Simulation summary

1. GaY₃Se₂ (Immm), +2% biaxial strain in the (001) plane, other dimensions held: PET-OMAD-S (machine-learned potential) (remark: without LO-TO splitting) highest zone-center phonon frequency 193 cm-1
2. AuYO₂ (R3̄m): PBEsol elastic constant C13 100.5 GPa, elastic constant C33 290.8 GPa, elastic constant C44 8.88 GPa, Poisson's ratio (Hill average) 0.394
3. Ca6AgAuAl4 (I4/mmm): r²SCAN lowest optical phonon at the zone centre (negative if imaginary) -40.49 cm⁻¹
4. Mo₃NbW (R3m): OFR2 density of states within about 0.2 eV of the Fermi level 0.442 states/eV per atom
5. monoclinic TaBiBa₂O₆, -1% uniaxial strain along [001]: PET-OMat-S (machine-learned potential) energy relative to the unstrained cell 0.797 meV/atom, uniaxial stress, positive in tension -1.553 GPa
6. Ga₃InP₃As (R3m), -0.5% biaxial strain in the (0001) plane: MS0 (remark: doubtful: the differences between the cells may be largely numerical noise or rounding) energy relative to the unstrained cell -0.800 meV/atom
7. Zn₃S₂Se (Cmc2₁): PBEsol volume 20.2 Å³/atom
8. PbAuLiTe₂ (P2/c): N12 (remark: doubtful) mean electronic relative permittivity 12.05, long-wavelength refractive index (mean over directions) 3.471
9. Al₃Ga₂In₂As₇ (R3m): LDA (remark: doubtful: the gap is so narrow that the bands may be inverted) mean electron effective mass 0.04 m_e
10. Zn₂HgCdTe₄ (P4̄m2): PBEsol+D3 elastic Debye temperature 143.9 K
11. Mn₄S₃Se (Cm), on the lattice of Cd4S3Se: PET-OMat-S (machine-learned potential) lowest optical phonon at the zone centre (negative if imaginary) 67.45 cm⁻¹
12. TiGeO₄ (I4̄m2), -2% biaxial strain in the (001) plane: SCAN+rVV10 energy relative to the unstrained cell 11.17 meV/atom, mean in-plane stress, positive in tension -6.737 GPa
13. Ag2Au (I4/mmm): r²SCAN lattice constant a 2.900 Å, lattice constant c 12.37 Å, density 13.18 g/cm³, mean distance to the nearest neighbour 2.899 Å, shortest distance from Au to its first shell of neighbours 2.900 Å, longest distance from Au to its first shell of neighbours 2.912 Å
14. PbLiBr₃ (P2₁/m): r²SCAN mean distance from Pb to its 6 nearest neighbours 3.050 Å
15. MgZn3Se4 (Pmm2): r²SCAN density 4.718 g/cm³, mean distance to the nearest neighbour 2.468 Å, lattice constant a 4.051 Å, lattice constant b 8.119 Å, lattice constant c 5.739 Å, mean distance from the Se site to its 4 nearest neighbours 2.485 Å
16. Cu2ZnSnSe4 (I-42m), +2% biaxial strain in the (110) plane: r²SCAN strain normal to the (110) plane -1.495 %